Calculated properties

1. Mg7CaSi4 (P-43m, No. 215): PBE lowest ω_opt(Γ) (< 0 if imaginary) 126.8 cm-1
2. elpasolite Cs2LiYCl6 (Fm-3m): PBEsol lowest ω_opt(Γ) (< 0 if imaginary) 42.44 cm-1, relative permittivity εr (electronic contribution, averaged over directions) 3.073, n_avg (long-wavelength limit, mean over directions) 1.753, Δn (ne − no) 0.000; vs measured: refractive index 1.81 (at 305 nm)
3. CuZnO2 (P3m1): PBEsol lowest ω_opt(Γ) (< 0 if imaginary) 81.36 cm-1
4. NbGa2SbO8 (Cm, No. 8): r²SCAN lowest ω_opt(Γ) (< 0 if imaginary) 103.8 cm-1, relative permittivity εr (electronic contribution, averaged over directions) 3.994, n_avg (long-wavelength limit, mean over directions) 1.998
5. ordered PbS0.25Se0.75 (P4/mmm, No. 123), ε = -4.5% along [001], all other strain components zero: PBE lowest ω_opt(Γ) (< 0 if imaginary) -35.13 cm-1
6. cubic Li3Bi (Fm-3m): r²SCAN lowest ω_opt(Γ) (< 0 if imaginary) 154.9 cm-1
7. trigonal Te (P3121): PBE+D4 lowest ω_opt(Γ) (< 0 if imaginary) 82.26 cm-1
8. Ta2Ir (I4/mcm): PBE lowest ω_opt(Γ) (< 0 if imaginary) 87.26 cm-1
9. TaBaPO2 (P4/mmm, No. 123): SevenNet-l3i5 (machine-learned potential) lowest ω_opt(Γ) (< 0 if imaginary) -245.1 cm-1
10. CuI (P4/nmm): r2SCAN+rVV10 lowest ω_opt(Γ) (< 0 if imaginary) -26.30 cm-1
11. ordered HgCl0.5I0.5 (I4mm, No. 107), ε = +3% along [110], all other strain components zero: LDA lowest ω_opt(Γ) (< 0 if imaginary) 19.72 cm-1
12. VS2, ultrathin sheet, +3% equibiaxial in-plane strain: SevenNet-l3i5+D3(BJ) (machine-learned potential) lowest ω_opt(Γ) (< 0 if imaginary) 183.8 cm-1
13. ordered AlAs0.5Sb0.5 (R3m, No. 160), +1% [11-20] uniaxial strain: PBEsol lowest ω_opt(Γ) (< 0 if imaginary) 55.79 cm-1
14. Al2InNAs2 (I-4m2, No. 119): LDA lowest ω_opt(Γ) (< 0 if imaginary) 56.20 cm-1
15. V2ScN2Br (P-6m2, No. 187): PET-OMat-S (machine-learned potential) lowest ω_opt(Γ) (< 0 if imaginary) 111.5 cm-1
16. tetragonal perovskite TiBaO3, +0.8% (100) biaxial strain: r2SCAN+D3(BJ) lowest ω_opt(Γ) (< 0 if imaginary) -165.8 cm-1